Computed values

Compound	Symmetry	Functional	Result
RaMnCl5	Cc	r2SCAN+U+rVV10	mean Bader basin volume (Ra) 30.4 Å³; mean Bader basin volume (Mn) 9.9 Å³; mean Bader basin volume (Cl) 27.7 Å³
Hf$_{4}$PdC$_{3}$	#166	r²SCAN	unscreened plasma energy of free electrons 3.18 eV; least unscreened plasma energy over polarisations 2.65 eV; lowest plasmon 17.90 eV; sunlight absorbed by an opaque piece 47 %; daylight through a 10 nm film 31 %; width of hyperbolic range 0.00 eV
RbMgZnCl$_{5}$	#15	r2SCAN+rVV10	hole mass (at 19° from the normal to the ab plane) 2.4 m_e; hole mass (along b) 7.3 m_e; hole mass (at 19° from a) 9.5 m_e
MgBaB2O5	C2, monoclinic	r²SCAN	elastic constant (C44) 13.7 GPa; elastic constant (C55) 31.9 GPa; elastic constant (C66) 32.5 GPa; elastic constant (C15) -22.3 GPa; elastic constant (C25) 3.1 GPa; elastic constant (C35) 1.9 GPa
Si(NH$_{2}$)$_{2}$F$_{2}$	#12	r2SCAN+rVV10	mean Bader basin volume (Si) 2.7 Å³; mean Bader basin volume (N) 13.1 Å³; mean Bader basin volume (H) 2.9 Å³; mean Bader basin volume (F) 13.1 Å³
MnAl	#51	r²SCAN	mean Bader basin volume (Mn) 15.7 Å³; mean Bader basin volume (Al) 12.4 Å³
Cs2NaLuAt6	Fm-3m	r2SCAN+rVV10	electrons per atom (filled shells, At 6p) 5.5; band centre from the valence band top (filled shells, At 6p) -1.36 eV
EuNi2V2O8	R-3	r2SCAN+U	electrons per atom (filled shells, Eu 5d) 0.7; band centre from the valence band top (filled shells, Eu 5d) -5.59 eV; electrons per atom (filled shells, Eu 4f) 6.9; band centre from the valence band top (filled shells, Eu 4f) -0.08 eV; electrons per atom (filled shells, Ni 3d) 8.2; band centre from the valence band top (filled shells, Ni 3d) -5.30 eV
NaLa$_{2}$OsO$_{6}$	#14	r²SCAN	hole mass (at 26° from [101]) 2.8 m_e; hole mass (along b) 4.5 m_e; hole mass (at 9° from [10−1]) 7.5 m_e
CoRh2Pt8	C2/m	r²SCAN	states at Fermi level with spin-orbit coupling 1.15 per eV per atom; cohesive energy with spin-orbit coupling 5.18 eV/atom
Ti$_{3}$Pt$_{5}$	#69	r²SCAN	net moment 0.00 μB/atom
BaY2Se4	Pnma	r2SCAN+rVV10	mean Bader charge (Ba) 1.45 e; mean Bader charge (Y) 1.98 e; mean Bader charge (Se) -1.35 e
Ce$_{2}$NiB$_{10}$	#55	r²SCAN	interband ε2 (3 eV) 12; interband ε2 (5 eV) 7.2
LaMg$_{11}$Pt	#12	r²SCAN	mean Bader charge (La) 1.09 e; mean Bader charge (Pt) -6.37 e
Y$_{2}$CoGa$_{10}$	#139	r²SCAN	energy of formation -0.40 eV/atom
Pd4CuAl	C2/m	r²SCAN	elastic constant (C11) 228 GPa; elastic constant (C12) 155 GPa; elastic constant (C13) 143 GPa; elastic constant (C22) 243 GPa; elastic constant (C23) 122 GPa; elastic constant (C33) 255 GPa